Formula & Space group & System & Functional & Phonon-induced electrical resistivity parallel to the basal plane at 300 K [μΩ·cm] & 300 K lattice-scattering resistivity along c [μΩ·cm] & Electron-phonon coupling strength λ & Electron mean free path at 300 K [nm] \\
\hline
tetragonal Cu4 Rb1 S3 & P4/mmm & - & GGA-PBEsol & 47.52 & 376.5 & 0.252 & 4.582 \\
trigonal Sb2 Te1 Y3 & P$\bar{3}$m1 & - & r²SCAN & 20.65 & 26.74 & 0.215 & 12.32 \\
tetragonal Au1 Pt1 Sr4 & P4/mmm & - & r²SCAN & 44.65 & 41.13 & 0.456 & 7.129 \\
tetragonal Ag1 Mg1 Sr1 & P4/nmm & on the lattice of SrMgZn & r²SCAN & 10.76 & 31.95 & 0.324 & 11.03 \\
tetragonal Al1 In2 Ti3 & P4/mmm & - & r²SCAN & 16.17 & 74.60 & 0.281 & 6.279 \\
tetragonal Au2 Ru1 Zr1 & P4/mmm & - & r²SCAN & 17.63 & 20.34 & 0.142 & 39.32 \\
hexagonal B4 Hf1 Mg1 & P6/mmm & 2 + 2 superlattice & r²SCAN & 6.567 & 26.80 & 0.411 & 29.13 \\
trigonal Li5 Zn4 & P$\bar{3}$m1 & - & r²SCAN & 9.806 & 16.08 & 0.485 & 9.127 \\